First-principles data

Crystal & Theory & Onset of direct absorption at 1 per μm [eV] & Theoretical onset above band gap [eV] & Onset of direct absorption at 10 per μm [eV] & Direct absorption at 589 nm [per μm] & Efficiency of an ideal solar cell 0.5 μm thick by direct absorption [%] \\
\hline
alpha-ZnCl2 & r2SCAN+rVV10 shifted to the HSE06 gap & 5.62 & 0.03 & 6.24 & 0.00 & 0.0 \\